Calculated properties

amorphous-phase Al2O3, one He atom, at one cell's lowest site, centred 2.52 Å from the nearest atom of the undisturbed glass, closest contact He to Al 2.58 Å, at rest; r2SCAN+rVV10 (remark: a learned potential made the glass); maximum guest harmonic frequency in the frozen-host approximation: 260 cm-1; 2nd highest harmonic normal-mode frequency of the gas species with the glass network fixed: 240 cm-1; 3rd highest harmonic vibrational wavenumber of the guest in the rigid glass: 190 cm-1
amorphous Si36O75H6 cell representing SiO2 with one OH per six silicon atoms, one NH3 molecule, at one cell's bottleneck, in a ring of 10 Si and 10 O atoms, centred 2.21 Å from the nearest atom of the undisturbed glass, closest contact H to O 2.02 Å, at the transition state; r2SCAN+rVV10 (remark: the glass is a bond-switching model; a lower path may be missing); guest harm. vib. freq. (7th highest, glass fixed): 470 cm-1; guest harm. vib. freq. (8th highest, glass fixed): 460 cm-1; guest harm. vib. freq. (9th highest, glass fixed): 320 cm-1; guest harm. vib. freq. (10th highest, glass fixed): 260 cm-1; guest harm. vib. freq. (11th highest, glass fixed): 200 cm-1
amorphous-phase HfSiO4, one H2 molecule, at one cell's bottleneck, in a ring of 2 Hf, 4 Si and 6 O atoms, centred 1.89 Å from the nearest atom of the undisturbed glass, closest contact H to O 2.26 Å, at the transition state; r2SCAN+rVV10 (remark: a learned potential made the glass); maximum guest harmonic frequency in the frozen-host approximation: 4470 cm-1; 2nd highest harmonic normal-mode frequency of the gas species with the glass network fixed: 890 cm-1; 3rd highest harmonic vibrational wavenumber of the guest in the rigid glass: 540 cm-1; guest harm. vib. freq. (4th highest, glass fixed): 410 cm-1; guest harm. vib. freq. (5th highest, glass fixed): 380 cm-1
amorphous SiBCN with 8% H (modelled as Si28B24N54C8H10), one HF molecule, at one cell's lowest site, centred 2.56 Å from the nearest atom of the undisturbed glass, closest contact H to N 1.70 Å, at rest; r2SCAN+rVV10 (remark: the glass is a bond-switching model; for the intact gas, which may also react with the glass); maximum guest harmonic frequency in the frozen-host approximation: 2980 cm-1; 2nd highest harmonic normal-mode frequency of the gas species with the glass network fixed: 930 cm-1; 3rd highest harmonic vibrational wavenumber of the guest in the rigid glass: 830 cm-1; guest harm. vib. freq. (4th highest, glass fixed): 200 cm-1; guest harm. vib. freq. (5th highest, glass fixed): 110 cm-1; guest harm. vib. freq. (6th highest, glass fixed): 90 cm-1
amorphous-phase SiO2, one CO2 molecule, at one cell's bottleneck, in a ring of 9 Si and 9 O atoms, centred 2.4 Å from the nearest atom of the undisturbed glass, closest contact C to O 2.53 Å, at the transition state; r2SCAN+rVV10 (remark: a learned potential made the glass); guest harm. vib. freq. (7th highest, glass fixed): 80 cm-1; guest harm. vib. freq. (8th highest, glass fixed): 60 cm-1
a-SiCN:H with 21 at.% H (modeled as Si46N32C26H28), one Xe atom, at one cell's bottleneck, centred 2.21 Å from the nearest atom of the undisturbed glass, closest contact Xe to H 2.54 Å, at the transition state; r2SCAN+rVV10 (remark: the glass is a bond-switching model; bonds of the glass change; the gas only turns or shifts at the saddle); maximum guest harmonic frequency in the frozen-host approximation: 130 cm-1; 2nd highest harmonic normal-mode frequency of the gas species with the glass network fixed: 110 cm-1
borophosphosilicate glass (BPSG) with 3 B and 2 P atoms per 14 Si atoms (Si28B6P4O75 cell), one HCl molecule, at one cell's bottleneck, in a ring of 7 Si, 2 B and 9 O atoms, centred 2.1 Å from the nearest atom of the undisturbed glass, closest contact H to O 1.95 Å, at the transition state; r2SCAN+rVV10 (remark: the glass is a bond-switching model; for the intact gas, which may also react with the glass; the top is approximate, as no saddle converged); maximum guest harmonic frequency in the frozen-host approximation: 2770 cm-1; 2nd highest harmonic normal-mode frequency of the gas species with the glass network fixed: 510 cm-1; 3rd highest harmonic vibrational wavenumber of the guest in the rigid glass: 280 cm-1; guest harm. vib. freq. (4th highest, glass fixed): 220 cm-1; guest harm. vib. freq. (5th highest, glass fixed): 150 cm-1
a-SiCN:H with 39 at.% H (modeled as Si36N22C28H54), one H2 molecule, at one cell's lowest site, centred 2.32 Å from the nearest atom of the undisturbed glass, closest contact H to H 2.29 Å, at rest; r2SCAN+rVV10 (remark: the glass is a bond-switching model); maximum guest harmonic frequency in the frozen-host approximation: 4330 cm-1; 2nd highest harmonic normal-mode frequency of the gas species with the glass network fixed: 310 cm-1; 3rd highest harmonic vibrational wavenumber of the guest in the rigid glass: 280 cm-1; guest harm. vib. freq. (4th highest, glass fixed): 250 cm-1; guest harm. vib. freq. (5th highest, glass fixed): 210 cm-1
organosilicate glass (SiCOH) with 25% of the bridging O atoms replaced by CH2 (Si32C16O48H32 supercell), one He atom, at one cell's bottleneck, in a ring of 7 Si and 7 O atoms, centred 2.46 Å from the nearest atom of the undisturbed glass, closest contact He to O 2.52 Å, at the transition state; r2SCAN+rVV10 (remark: the glass is a bond-switching model); maximum guest harmonic frequency in the frozen-host approximation: 300 cm-1; 2nd highest harmonic normal-mode frequency of the gas species with the glass network fixed: 240 cm-1
SiOCN glass (H atomic fraction 11%, model stoichiometry Si40O40N18C10H14), one He atom, at one cell's bottleneck, in a ring of 8 Si, 1 C, 2 N and 5 O atoms, centred 2.13 Å from the nearest atom of the undisturbed glass, closest contact He to H 2.19 Å, at the transition state; r2SCAN+rVV10 (remark: the glass is a bond-switching model); maximum guest harmonic frequency in the frozen-host approximation: 230 cm-1; 2nd highest harmonic normal-mode frequency of the gas species with the glass network fixed: 220 cm-1
amorphous SiC:H dielectric whose H atomic fraction is 42% (represented by Si40C44H60), one NH3 molecule, at one cell's bottleneck, centred 1.47 Å from the nearest atom of the undisturbed glass, closest contact H to H 1.58 Å, at the transition state; r2SCAN+rVV10 (remark: the glass is a bond-switching model; a lower path may be missing); maximum guest harmonic frequency in the frozen-host approximation: 3590 cm-1; 2nd highest harmonic normal-mode frequency of the gas species with the glass network fixed: 3550 cm-1; 3rd highest harmonic vibrational wavenumber of the guest in the rigid glass: 3430 cm-1; guest harm. vib. freq. (4th highest, glass fixed): 1630 cm-1; guest harm. vib. freq. (5th highest, glass fixed): 1620 cm-1; guest harm. vib. freq. (6th highest, glass fixed): 1170 cm-1
organosilicate glass (SiCOH) with one methyl group to each Si (modelled as Si22C22O33H66), one CO2 molecule, at one cell's bottleneck, centred 1.48 Å from the nearest atom of the undisturbed glass, closest contact O to H 2.48 Å, at the transition state; r2SCAN+rVV10 (remark: the glass is a bond-switching model); guest harm. vib. freq. (7th highest, glass fixed): 120 cm-1; guest harm. vib. freq. (8th highest, glass fixed): 80 cm-1